First-principles data

PET-OMAD-S (machine-learned potential) gives Rh₃Zn₂Sb (P3̄m1) a bulk modulus B of 179 GPa.

MACE-MPA-0 (machine-learned potential) gives Cs2Hg3Sn2S8 (P-1) (remark: doubtful: it relaxed to a cell whose proportions differ from the given one's by over 8%) a bulk modulus B of 10 GPa.

DFT (PBEsol) predicts that BaNiSb (P213) has a bulk modulus B of 59 GPa.

Stillinger-Weber (force field) predicts that Hg4Zn2Se3Te2S (Cm) has a bulk modulus B of 55 GPa.

SevenNet-l3i5 (machine-learned potential) predicts that Pt₂Co₄NiAl₇ (Pm) has a bulk modulus B of 188 GPa.

MACE-MPA-0 (machine-learned potential) predicts that PtNiRu2 (P4mm) has a bulk modulus B of 229 GPa.

DFT (PBEsol) gives RbLi₂YCl₆ (R3̄) a bulk modulus B of 16 GPa.

DFT (PBEsol) predicts that Ti4GaC2As (P-6m2) has a bulk modulus B of 162 GPa.

PET-MAD-S 1.6 (machine-learned potential) predicts that TiAgZnIn (P4mm) has a bulk modulus B of 89 GPa.

DFT (PBEsol) gives AgCu5Zn4 (P4/mmm) a bulk modulus B of 137 GPa.

SevenNet-l3i5 (machine-learned potential) predicts that Rb₂MgCdF₆ (Fm3̄m) has a bulk modulus B of 61 GPa.

DFT (PBEsol) gives IrCo₇Ni₂ (C2/m) a bulk modulus B of 246 GPa.